First-principles data

| Formula | Space group | Functional | Average volume per atom [Å³/atom] |
|---|---|---|---|
| SrCaNBr | P-3m1, #164 | SG4 | 21.9 |
| RbAlSbH | P3m1, #156 | r2SCAN | 26.8 |